{"compound": "La₂NiPdZn", "space_group": "No. 8", "method": "HSE06 hybrid DFT", "density of states within about 0.4 eV of the Fermi energy [states/eV per atom]": 0.563, "formation energy referenced to the Immm phases of La₂Ni₂Zn and La₂Pd₂Zn [meV/atom]": 5.439}
{"compound": "Rb₂Li₄Ac₂BiSb₃", "space_group": "No. 8", "method": "DFT (PBEsol)", "remark": "doubtful", "static dielectric constant": 19.5}